hexagonal MnRb2Po2S6 [No. 193] by r2SCAN+rVV10 → avg. Bader charge (Rb) 0.82 e, avg. Bader charge (Mn) 1.29 e, avg. Bader charge (Po) 1.47 e, avg. Bader charge (S) -0.98 e
cubic Al7Ag16Y6 [No. 225] by r2SCAN → avg. Bader charge (Y) 1.60 e, avg. Bader charge (Ag) -1.00 e, avg. Bader charge (Al) 0.91 e